Within RPBE on rescaled r²SCAN geometries, Al2Sc [Fd-3m] (remark: not checked against measurements) is found to have a bulk ballistic conductance per unit area along [1-21] at 300 K of 0.536 ×10¹⁵ S/m².